a-SiO2 with an OH site density of 4.1 sites/nm², dichlorobis(cyclopentadienyl)hafnium adsorbed on a full inhibitor layer of acetic acid (bound by AcOH + OH* → C2H3O2* + H2O; 3.4 per nm²), 1.45 nm² cell / transition-state theory on optB88-vdW//r2SCAN+rVV10 (remark: not checked against measurements; one patch of a glass that a learned potential made; the slab has a lower form; with estimated vibrations) / Arrhenius activation energy of molecular desorption at 250 °C 1.05 eV / log10 of the molecular desorption rate constant in s⁻¹ at 150 °C 5.1 / log10 of the molecular desorption rate constant in s⁻¹ at 250 °C 7.5 / log10 of the molecular desorption rate constant in s⁻¹ at 350 °C 9.1